| Compound | Symmetry | Case | Functional | Result |
|---|---|---|---|---|
| TiCuAl5 | R3m | V substituting for Ti, 1 in 4 | HSEsol | density of states within about 0.4 eV of the Fermi energy 0.463 states/eV per atom |
| Zn4S3Te | R3m, #160 | (11-20) surface, 5.9 Å slab | HSE12s+SOC | E_vac − E_VBM 6.10 eV |
| MgPtIn | - | (110)-oriented film, ≈11 Å thick, In → Pb substitution at the outermost In sites | r2SCAN | work function φ 4.06 eV |
| InGa3N2Sb2 | R3m, #160 | (11-20) surface, 5.7 Å slab | r2SCAN | E_vac − E_VBM 4.74 eV |